{"compound": "Mo(110) (clean surface)", "system": "reaction C5H13O2Si* + H2O → C5H14O3Si + H* at a full inhibitor layer of trimethoxy(propyl)silane (bound by Si(nPr)(OMe)3 → SiC5H13O2* + CH2O* + ½ H2; 2.0 per nm²), cell footprint 1.54 nm²", "method": "rev-vdW-DF2//r²SCAN+rVV10", "remark": "r2SCAN+rVV10 missed its lab check on layers' densities and losses", "ΔE_rxn (separated reactants → adsorbed products) [eV]": -0.02, "overall reaction energy, separated reactants to separated products [eV]": 0.48, "annealed-surface reaction energy, separated reactants to separated products [eV]": 0.08, "desorption energy of the gaseous by-product [eV]": 0.50}
{"compound": "C2 dissociation (C2* → 2 C*) over Pt(111)", "method": "r²SCAN+rVV10//rev-vdW-DF2", "remark": "not checked against measurements", "ΔE_rxn (species adsorbed separately) [eV]": -1.44}
{"compound": "elementary step MoOBr2* → MoBr2* + O* on Si-terminated MoSi2(10-11) (hexagonal phase)", "method": "RPBE//rev-vdW-DF2", "remark": "this method puts whole depositions too far uphill", "ΔE_rxn (species adsorbed separately) [eV]": 0.04}
{"compound": "(101) surface of α-cristobalite SiO2 with 4.9 single Si-OH groups per nm²", "system": "reaction OH* + BuSH → SBu* + H2O (BuSH = butanethiol), cell footprint 1.63 nm²", "method": "rev-vdW-DF2//r²SCAN+rVV10", "remark": "not checked against measurements; the gaseous product is hardly bound there", "ΔE_rxn (separated reactants → adsorbed products) [eV]": 0.50}
{"compound": "the reaction Mo(OH)* → Mo* + OH* on Si-terminated Mo5Si3(110)", "method": "rev-vdW-DF2", "remark": "this method puts whole depositions too far uphill", "ΔE_rxn (species adsorbed separately) [eV]": 0.68}
{"compound": "the reaction AlF2* → AlF* + F* on Al/Ir-terminated IrAl(110)", "method": "optB88-vdW//rev-vdW-DF2", "remark": "this method puts whole depositions too far uphill", "ΔE_rxn (species adsorbed separately) [eV]": 0.83}
{"compound": "SiClF2(ads) → SiF2(ads) + Cl(ads) on NiSi(111) with mixed Ni/Si termination", "method": "r²SCAN+rVV10//rev-vdW-DF2", "remark": "not checked against measurements", "ΔE_rxn (species adsorbed separately) [eV]": -0.53}
{"compound": "amorphous carbon-doped silicon oxide (SiCOH) with a methyl/Si molar ratio of unity (represented by Si22C22O33H66)", "system": "reaction Si-CH3 + H2 → Si-H + CH4 of one molecule with one Si-CH3 bond, typical-bond average, N = 3", "method": "PBE0-D3(BJ) on r²SCAN+rVV10 geometries", "remark": "the same calculation in r2SCAN+rVV10 missed its lab check on reaction energies; the glass is a bond-switching model", "reaction energy ΔE (from the isolated molecule and bare glass, byproduct released as gas, negative if favorable) [eV]": -0.07}
{"compound": "reaction Al(acac)(CH3)* → Al(CH3)* + acac* on Rh(211)", "system": "acac: acetylacetonate", "method": "RPBE//rev-vdW-DF2", "remark": "this method puts whole depositions too far uphill", "ΔE_rxn (species adsorbed separately) [eV]": 0.09}
{"compound": "otherwise H-terminated Si(110)", "system": "reaction Cl* + H* → HCl(g) (recombinative desorption) at two bonded surface atoms (Si-Cl and Ge-H), cell cross-section 1.25 nm² parallel to the surface", "method": "HSE06-D3(BJ)//r²SCAN+rVV10 with a CCSD(T) cluster correction", "remark": "not checked against measurements", "reaction energy ΔE_r to the isolated products [eV]": 2.69, "energy change of reaction up to the adsorbed products [eV]": 2.43, "desorption energy of the gaseous product [eV]": 0.26}
{"compound": "decomposition CH2N* → CH2* + N* over Ni-terminated δ-Ni2Si(100), indexed with b < a < c", "method": "rev-vdW-DF2", "remark": "not checked against measurements", "ΔE_rxn (species adsorbed separately) [eV]": 0.54}
{"compound": "Co(0001) (clean surface)", "system": "reaction AlMe2(OiPr) → AlMe(OiPr)* + Me* (AlMe2(OiPr) = isopropoxodimethylaluminium), cell footprint 0.84 nm²", "method": "optB88-vdW//r²SCAN+rVV10", "remark": "not checked against measurements", "ΔE_rxn (separated reactants → adsorbed products) [eV]": -1.92}
{"compound": "the reaction Ru(chd)(CO)3* + O* → Ru(cyclo[CH2CHCHCHCHCH])(CO)3* + OH* on Ru(10-15)", "system": "chd: 1,3-cyclohexadiene", "method": "rev-vdW-DF2", "remark": "this method puts whole depositions too far uphill", "ΔE_rxn (species adsorbed separately) [eV]": -0.78}
{"compound": "reaction SiHCl2* → SiHCl* + Cl* on Si-terminated ZrSi2(021) (axes c < a < b)", "method": "r²SCAN+rVV10//rev-vdW-DF2", "remark": "not checked against measurements", "ΔE_rxn (species adsorbed separately) [eV]": -0.68}
{"compound": "Ta(CH3NCH2)* ⟶ Ta* + CH3NCH2* dissociation on the Si-terminated (10-12) facet of TaSi2", "method": "r²SCAN+rVV10//rev-vdW-DF2", "remark": "this method puts whole depositions too far uphill", "ΔE_rxn (species adsorbed separately) [eV]": 0.78}
{"compound": "Ir(111) with 3.9×10¹⁴ O/cm² on its terrace", "system": "etch step *IrO2 + *O → IrO3(g) (the Ir is an adatom, and takes O from the terrace), simulation cell with a 1.02 nm² cross-section parallel to the surface", "method": "RPBE//r²SCAN+rVV10", "remark": "not checked against measurements", "ΔE to the adsorbed final state, prior to desorption [eV]": 0.80}
{"compound": "CH3OH* → CH2OH* + H* on the Al-terminated RuAl(100) surface", "method": "r²SCAN+rVV10//rev-vdW-DF2", "remark": "not checked against measurements", "ΔE_rxn (species adsorbed separately) [eV]": 0.15}
{"compound": "SiCl2CH2CHCH2* → CH2CHCH2* + SiCl2* on Si-terminated RhSi(011) (MnP-type, b < a < c)", "method": "RPBE//rev-vdW-DF2", "remark": "not checked against measurements", "ΔE_rxn (species adsorbed separately) [eV]": -0.40}
{"compound": "surface reaction Si3H8* + Cl* → SiH3SiH2SiH2* + HCl* on the Si-terminated (111) surface of C54 TiSi2", "method": "r²SCAN+rVV10//rev-vdW-DF2", "remark": "not checked against measurements", "ΔE_rxn (species adsorbed separately) [eV]": 0.66}
{"compound": "formation of Ti(NH3)* and CH3CH(CH3)O* from Ti(CH3CH(CH3)O)(NH3)* on TiN(100) terminated by both N and Ti atoms", "method": "RPBE//rev-vdW-DF2", "remark": "this method puts whole depositions too far uphill", "ΔE_rxn (species adsorbed separately) [eV]": 1.10}
{"compound": "amorphous HfO2 with 6.7 OH per nm²", "system": "reaction O-H* + Hf(NEtMe)4 → O-Hf(NEtMe)3* + HNEtMe (Hf(NEtMe)4 = tetrakis(ethylmethylamido)hafnium) at a full inhibitor layer of butanethiol (bound by BuSH + OH* → C4H9S* + H2O; 3.3 per nm²), 1.19 nm² cell", "method": "optB88-vdW//r²SCAN+rVV10", "remark": "not checked against measurements; a surface atom is drawn up, over an unknown barrier; one patch of a glass that a learned potential made; the separated products may be too high", "overall reaction energy, separated reactants to separated products [eV]": -0.57}
{"compound": "surface reaction MoO(NH2)Cl3(ads) → MoO(NH2)Cl2(ads) + Cl(ads) on the Mo/N-terminated (001) plane of β-Mo2N", "method": "rev-vdW-DF2", "remark": "this method puts whole depositions too far uphill", "ΔE_rxn (species adsorbed separately) [eV]": -0.85}
{"compound": "elementary step Ta(CH3)2Cl* + * → Ta(CH3)Cl* + CH3* on Al-terminated Al3Ta(110)", "method": "optB88-vdW//rev-vdW-DF2", "remark": "this method puts whole depositions too far uphill", "ΔE_rxn (species adsorbed separately) [eV]": 0.03}
{"compound": "the reaction CHCHCHCHCHCHCHCH* → CHCHCHCHCHCHCCH* + H* on Cu(111)", "method": "optB88-vdW//rev-vdW-DF2", "remark": "not checked against measurements", "ΔE_rxn (species adsorbed separately) [eV]": 0.61}